Crystal & System & Functional & Remark & O 1s binding energy shift in the initial-state approximation, relative to the O mean in the pristine film [eV] & Initial-state chemical shift of the O 1s XPS binding energy from the same atom's defect-free value [eV] \\
\hline
amorphous InGaZnO$_4$ with a low mass density of 4.75 g cm⁻³ & O atom (bonded to 1 In, 1 Ga and 1 Zn; 3.39 Å from the defect) at an O vacancy holding one H (charge +1; as H on metal; the missing O was bonded to 2 Ga and 1 Zn; nearest metals Zn at 2.0 Å, Ga at 2.5 Å, Ga at 3.3 Å, In at 3.6 Å and In at 3.7 Å) & r2SCAN meta-GGA & not checked against measurements; a learned potential made the glass; includes a lasting rearrangement of the glass; without the cell's charged background, about 0.2 eV higher per unit of positive charge; with the core hole its sign may differ & -0.21 & -0.36 \\